Computed values

Calculations on the band of the antisymmetric deformation of CH3 bonded to Al (4 modes per cell) at the reacting site after the step Hf-O-H* + AlMe3 → Hf-O-AlMe2* + CH4 (earlier: HfCl4 binds at O-H and loses Cl as HCl, then H2O replaces the grafted group's Cl with OH, releasing HCl (three times)) on α-cristobalite SiO2(101) with 4.9 single silanols per nm² (1.6 nm² cell) with DFT (PBEsol) (remark: not checked against measurements; the product may have lower forms) yield a per-cell infrared absorption intensity for light polarized normal to the surface of 1.7 km/mol.